Simulation summary

harmonic transition-state theory on rev-vdW-DF2 run on the reaction SiCl2OH* → SiCl2* + OH* on Si-terminated hexagonal MoSi2(10-11) (remark: this method missed its lab check on barriers) finished: log₁₀ of the forward rate constant k_f (s⁻¹) at 200 °C = 11.3, log₁₀ of the forward rate constant k_f (s⁻¹) at 300 °C = 11.6, log₁₀ of the forward rate constant k_f (s⁻¹) at 400 °C = 11.8, log₁₀(k_−1/s⁻¹), reverse step, per site with θ = 1 for each reacting adsorbate, T = 300 °C = 10.4